| Formula | System | Theory | Remark | Segregation energy from the film's middle (negative if favorable) [eV per Ge] |
|---|---|---|---|---|
| free-standing (010) slab of polar orthorhombic (Pca21) ZrO2 with 6 cation layers | 2×1 surface supercell, polar axis c, bare, 1 Ge on the Zr sublattice per 54 Å² cell, dopants in the outermost cation layer | PBEsol on r2SCAN+rVV10 geometries | the same calculation in r2SCAN+rVV10 missed its lab check | -0.465 |